Simulation summary

Within vdW-DF2, hexagonal lanthanum oxysulfide (P-3m1, trigonal) is found to have a calculated band gap of 2.88 eV.